Crystal & Case & Method & Remark & Number of free holes per dopant \\
\hline
P-4m2 Si$_3$Ge with 3.8×10²⁰ B atoms/cm³ occupying 1.04% of the Si positions & ordered alloy, periodic array of neutral dopants, site next to 4 Si, undoped r2SCAN lattice, site symmetry -42m, no SOC & LAK on r2SCAN geometries & not checked against measurements; another form is close in energy, and other methods may prefer it & 1 \\
AlAs (F-43m) with 6.25% of the Al atoms replaced by Cd (1.4×10²¹ cm⁻³) & neutral dopants in a periodic supercell, undoped r2SCAN lattice parameters, without SOC & TASK on r2SCAN geometries & not checked against measurements & 1 \\